At the DFT-PBE level, Sn2CGe in Pmn21 (at 1 GPa) shows a D(E) averaged from about 0.2 eV below to about 0.2 eV above EF of 0.088 states/eV per atom.
At the DFT (LDA) level, CoNiGe2 in Pmn21 (+1% biaxial strain in the (001) plane) shows a D(E) averaged from about 0.2 eV below to about 0.2 eV above EF of 0.373 states/eV per atom, an E_strain of 2.250 meV/atom and an avg. in-plane stress (+ = tension) of 2.750 GPa.
According to DFT-PBE, Zr2Sr2SSe5 in Amm2 has a computed band gap of 0.00 eV.
According to DFT-PBE, NiBi in P63/mmc (on the lattice of BiPd) has an average nearest-neighbor distance of 2.880 angstrom and an average distance from the Ni site to its 8 nearest neighbors of 2.881 angstrom.
At the MACE-MPA-0 (machine-learned potential) level, NaLaSn2O6 in C2/m shows a volume per atom of 17.9 Å³ per atom.
According to r2SCAN+D3(BJ), ordered Ge0.5Si0.5N in R3m (+2% biaxial strain in the (0001) plane, other dimensions held) has a computed band gap of 2.03 eV.
At the HSE06@PBE level, SrPbNF in R3m shows a computed band gap of 2.36 eV.
At the optB88-vdW level, Ti4CaO8 in R-3m shows a net magnetization of 0.07 μ_B/atom.